Simulation summary

MACE-MPA-0 (machine-learned potential) gives Sn2Ge5Pb [P3m1, #156] a ΔHf of 0.1 eV per atom.
r2SCAN predicts that CoRu3Si8 [Cmmm] (remark: doubtful: it includes the strain energy of another functional's geometry) has a ΔHf of -0.3 eV per atom.
LDA gives GaAlNP [P3m1, #156] a ΔHf of -0.6 eV per atom.
PET-MAD-S 1.6 (machine-learned potential) gives InGa2Sb2As [Cm] a ΔHf of -0.3 eV per atom.
PBE predicts that Sc2Ge2S5 [P-3m1, #164] (remark: doubtful: it includes the strain energy of another functional's geometry) has a ΔHf of -1.2 eV per atom.
PET-OMAD-S+D3(BJ) (machine-learned potential) predicts that SrPbPI [Pmm2] has a ΔHf of -0.6 eV per atom.
PBE+U gives Cr2W2O9 [Fddd, #70] a ΔHf of -2.1 eV per atom.
LDA predicts that ordered In0.5Ga1.5O3 [R3, #146] (remark: doubtful: it includes the strain energy of another functional's geometry) has a ΔHf of -2.1 eV per atom.
MACE-MPA-0 (machine-learned potential) gives ScBiAl2O6 [I-42m, #121] a ΔHf of -2.7 eV per atom.
r2SCAN gives InPS4 [I-4, #82] a ΔHf of -0.5 eV per atom.
PBEsol gives MnCo3PbGa3 [R3, #146] a ΔHf of 0.0 eV per atom.
rSCAN gives Ba2N [R-3m] (remark: doubtful: it includes the strain energy of another functional's geometry) a ΔHf of -0.6 eV per atom.
Experimentally, Tl2O3 (cubic, Ia-3) has a formation enthalpy of -411 kJ/mol (298 K). PBE predicts that corundum-type Tl2O3 has a ΔHf of -0.6 eV per atom.
PBE gives AgCdN [P6_3/mmc, #194] a ΔHf of 0.9 eV per atom.
LDA predicts that ordered AlAs0.5Sb0.5 [P3m1, #156] has a ΔHf of -0.3 eV per atom.
optB88-vdW predicts that SnC6 [P6/mmm, #191] (remark: doubtful: it includes the strain energy of another functional's geometry) has a ΔHf of 0.3 eV per atom.